Simulation summary

formula & symmetry & system & functional & remark & equilibrium activation energy of diffusion by Hf vacancies, from its most stable site (Hf-rich) [eV] & equilibrium activation energy of diffusion by Hf vacancies, from its most stable site (B-rich) [eV] \\
\hline
hexagonal HfB2 & P6/mmm & Sc solute, rich limits set by the pure elements or spontaneous vacancies, ignoring other compounds & optB86b-vdW on r2SCAN geometries & the same calculation in r2SCAN missed its lab check; may not be converged with the cell's size; this route is in doubt & 11.29 & 8.17 \\